the third intermediate in the aqueous cleavage of the Zn-O bond of Zn(OH)(H2O)2-OZn(OH)(H2O)2 (a cluster model of an oxide of In, Ga, Zn or Sn, such as IGZO or ITO) by two HF, 3 further explicit waters, etchant at 1 mol/L, its parts already together, a path on which the metal first binds the new group; at this point: with the bond whole and a new group other than water on the metal / B3LYP-D4/C-PCM / length of the Zn–O bond to the leaving group: 2.257 Å